Simulation summary

With r2SCAN+rVV10, we obtain for the reaction Si-O + CH3OH → Si-OCH3 + H-O of one molecule with one Si-O bond in amorphous SiO2 (at one 1.63 Å bond picked for a low transition state, with the attacked Si bonded to 4 O, and the leaving O to 2 Si at an angle of 125° to the bond, with the molecule beside it, before it reacts) (remark: a learned potential made the glass) a q<sub>Bader</sub>(attacked Si) of 3.27 e, a QTAIM charge of the leaving O atom of -1.62 e, a Bader charge on the O atom of the molecule of -1.27 e and a q<sub>Bader</sub>(transferred H) of 0.66 e.
With r2SCAN with spin–orbit coupling, we obtain for B20 PtAl (space group P213) (r2SCAN structure) a ρλ at constant λ of 39.2 ×10⁻¹⁶ Ω m².
With LAK on r2SCAN geometries, we obtain for an O atom (bonded to 4 Zn; 3.17 Å from the defect) at an O vacancy (charge +2; the missing O was bonded to 1 In, 1 Ga and 2 Zn; nearest metals Zn at 2.0 Å, Zn at 2.3 Å, In at 2.6 Å, Ga at 2.6 Å and In at 3.3 Å) in a-In–Ga–Zn–O with cation ratio In:Ga:Zn = 3:1:2 (remark: such values missed their lab check; a learned potential made the glass) a NQCC C_Q for ¹⁷O of -1.41 MHz.
With LAK on r2SCAN geometries, we obtain for a Ga atom (neighbours O at 1.83, 1.84 and 1.86 Å; nearest metal Ga at 3.06 Å; 1.82 Å from the defect) with the most spin in its sphere at an O vacancy (charge +1; the missing O was bonded to 2 In and 1 Ga; nearest metals Ga at 1.8 Å, In at 2.3 Å, In at 2.4 Å, Ga at 3.2 Å and In at 3.4 Å) in low-density amorphous structure of InGaZnO<sub>4</sub> at 5.24 grams per cubic centimetre (remark: not checked against measurements; a learned potential made the glass; the isotropic part lacks core polarization; this form is never the stable one in HSE06) an a<sub>iso</sub> for ⁶⁹Ga of 2145 MHz, a principal hyperfine parameter A<sub>ii</sub>(⁶⁹Ga), smallest by absolute value of 2073 MHz, a ⁶⁹Ga hyperfine coupling A<sub>yy</sub> (intermediate-magnitude principal value) of 2076 MHz and a principal value of A(⁶⁹Ga) with the largest magnitude of 2285 MHz.
Calculations on a Zn atom (bonded to 5 O at 2.00 to 2.15 Å) in amorphous In-Zn oxide (In:Zn = 1:3) (defect-free, quenched sample 4) with r2SCAN (remark: such values missed their lab check; a learned potential made the glass) yield a nuclear quadrupole coupling constant C_Q of ⁶⁷Zn of 13.3 MHz and an EFG tensor asymmetry of 0.48.
With ωB97M-V//ωB97X-D3(BJ), we obtain for gaseous MoCl(NCMe)⁻ (quintet, anion of: (acetonitrile)chloromolybdenum) (remark: spin-contaminated) a relative electronic energy of the septet state (quintet = 0) of 0.45 eV.
With r2SCAN, we obtain for a Si dangling bond (backed by three O) with P in place of the Si near the interface of SiO2 on Si0.75Ge0.25(110) strained to Si (d<sub>int</sub> = 4.3 Å (in a-SiO<sub>2</sub>, from interface #2)) (remark: one site in one model; shallow levels aren't counted) a thermodynamically stable charge state for all Fermi levels in the Si<sub>0.75</sub>Ge<sub>0.25</sub> gap of 0.00 e.
With r2SCAN ΔSCF on r2SCAN+rVV10 geometries, we obtain for a surface W atom (bonded to H and 10 W, and to 2 C of the adsorbate; 0.1 Å above the adsorbate-free surface's top heavy atom) beside reacted GaEt3 (split into C4H10Ga (on W) and C2H5 (on W)) on bare W(110) (coverage 0.88 per nm²) (remark: its lab check passed, but had no case like this; other products may be lower) an E<sub>B</sub>(W 4f7/2) (E<sub>F</sub> = 0, calibrated to one experimental line) of 31.41 eV, an E<sub>B</sub>(W 4f7/2) − E<sub>B</sub>(substrate W 4f7/2) of 0.02 eV, a W 4f7/2 initial-state shift vs. the substrate line of 0.15 eV and a final-state contribution to the W 4f7/2 core-level shift relative to the substrate peak of -0.13 eV.